| Crystal | Symmetry | System | Functional | Remark | Result |
|---|---|---|---|---|---|
| yttrium monoaluminate | Imma | +1.5% strain along [001], no Poisson relaxation | LAK | - | hole effective mass (harmonic mean over directions) 1.024 m_0 |
| C15 Ru2Th | - | - | DFT (LDA) | - | DOS within ~0.2 eV of EF 1.200 states/eV per atom |
| ScAlYLaO6 | R3 | - | PW91 | doubtful | hole effective mass (harmonic mean over directions) 1.995 m_0 |
| PdMg3 | Pm-3m | - | LAK | - | min. optical phonon freq. at Γ (imag. as negative) 116.1 cm-1 |
| NbHf3S8 | P2/m | -1.5% [010] uniaxial strain | DFT (LDA) | - | DOS within ~0.4 eV of EF 0.245 states/eV per atom |
| FePtCo | I4mm | - | DFT-PBE | - | calculated E_gap 0.0 eV |
| NbZrPbSnO6 | P4mm | at p = 5 GPa | DFT (LDA) | doubtful | DOS within ~0.2 eV of EF 0.192 states/eV per atom |
| KH2PO3Te | Cm | - | SevenNet-l3i5+D3(BJ) (machine-learned potential) | - | bulk modulus B0 18 GPa |
| MoW2TiS8 | P3m1 | +3% strain along [11-20], no Poisson relaxation | PBE+D3(BJ) | - | average distance from each atom to its closest neighbor 2.407 angstrom; minimum first-shell coordination distance d_min of W 2.410 angstrom; longest W–neighbour distance in the first coordination sphere 2.431 angstrom |
| MoS2 | - | sheet | Stillinger-Weber (force field) | without LO-TO splitting | top zone-centre optical mode 506 cm-1 |
| RhPt | R-3m | +1.2% shear strain between [1-100] and [11-20] | DFT-r2SCAN | - | calculated E_gap 0.0 eV |
| ScInN2 | P3m1 | +1.5% biaxial strain in the (0001) plane, other dimensions held | DFT-PBE | - | strain energy per atom 6.534 meV per atom; average in-plane normal stress (+ tensile, − compressive) 4.356 GPa |
| PbSiC2 | P3m1 | - | PET-OMat-S (machine-learned potential) | - | volume 14 Å³/atom |
| CuPt-ordered GaP0.5As0.5 | R3m | - | PET-MAD-S 1.6 (machine-learned potential) | - | Voigt–Reuss–Hill shear modulus 44.58 GPa; VRH Young's modulus 110.2 GPa; elastic stiffness coefficient c11 137.2 GPa; elastic stiffness coefficient c12 39.81 GPa; elastic stiffness coefficient c13 31.43 GPa; elastic stiffness coefficient c33 147.2 GPa |
| ScB2N3 | Amm2 | on the lattice of AlB2N3 | rVV10 | - | calculated Eg^dir 0.602 eV |
| HgZn5S6 | P3m1 | fixed Cd5HgS6 cell | GLLB-SC | - | hole effective mass (harmonic mean over directions) 0.525 m_0 |